NbVPd2 in P4/mmm; hybrid DFT (HSE06); formation energy -0.31 eV per atom
Ti4Ta4CrMo in P-1; hybrid DFT (HSE06); formation energy 0.08 eV per atom
HfSn3Zr4P2 in Fmmm; DFT (PBEsol); formation energy 0.14 eV per atom
AgSr2LaSe4 in P2/m; DFT (PBEsol); formation energy -1.59 eV per atom
W4MoN5 in P-6m2; DFT (r2SCAN); formation energy -0.21 eV per atom
K3Cu2AgC6 in C2/m; r²SCAN+D4; formation energy 0.26 eV per atom
FeRu3Cu2Al6 in I4mm; hybrid DFT (HSE06); formation energy -0.55 eV per atom
NiAl2S4 in C2/m; optB86b-vdW (remark: doubtful: it includes the strain energy of another functional's geometry); formation energy -0.94 eV per atom
BaCdF4 in Cmc2_1; r²SCAN+D3(BJ)-ATM (remark: doubtful: it includes the strain energy of another functional's geometry); formation energy -3.32 eV per atom
CuZnHgBS4 in I-4; hybrid DFT (HSE06); formation energy -0.52 eV per atom
BeZn4S4Se in Imm2; r²SCAN+rVV10 (remark: doubtful: it includes the strain energy of another functional's geometry); formation energy -1.01 eV per atom
Ni6Ge2Si in P-6; DFT (PBEsol); formation energy -0.44 eV per atom
RhCu3Ag in Cm; optB88-vdW; formation energy 0.12 eV per atom
Sr2CN2ClBr in Cm; DFT (LDA); formation energy -1.74 eV per atom
Mn3Si4 in I4/mmm; r²SCAN-L; formation energy -0.21 eV per atom
TiPdAl in P6_3/mmc; r²SCAN+SOC; formation energy -0.70 eV per atom
Hf2Ti2GeSi in P4mm; MACE-MPA-0 (machine-learned potential); formation energy -0.73 eV per atom
ZnFeP2O7 in P1; GAM; formation energy -1.78 eV per atom
Al6BAs7 in R3m; DFT (LDA) (remark: doubtful: it includes the strain energy of another functional's geometry); formation energy -0.33 eV per atom
SrCuBiS3 in Cmcm; DFT (PBEsol); formation energy -0.96 eV per atom
In2AlAsSb2 in I-4m2; DFT (PBEsol); formation energy -0.12 eV per atom
In2Al3P4As in R3m; DFT (LDA) (remark: doubtful: it includes the strain energy of another functional's geometry); formation energy -0.39 eV per atom
Zr4PdAg3 in P4/mmm; DFT (LDA) (remark: doubtful: it includes the strain energy of another functional's geometry); formation energy -0.21 eV per atom
NaHBrI in Pm; DFT (PBEsol); formation energy -0.87 eV per atom
Ta2WMo2C5 in P3m1; DFT (r2SCAN); formation energy -0.24 eV per atom
HgTaPd in P4/nmm; hybrid DFT (HSE06); formation energy -0.29 eV per atom
IrCo4 in I4/m; DFT (PBEsol); formation energy 0.05 eV per atom
BaSrAlNbO6 in F-43m; OFR2; formation energy -3.11 eV per atom
Mo2TiTe6 in R-3; vdW-DF-cx (remark: doubtful: it includes the strain energy of another functional's geometry); formation energy -0.29 eV per atom
SrAu2Ge2 in I4/mmm; WC; formation energy -0.49 eV per atom
Cs4TlI5 in I4; DFT (PBEsol); formation energy -1.50 eV per atom
Na3LiO2 in P-4m2; DFT (r2SCAN); formation energy -1.48 eV per atom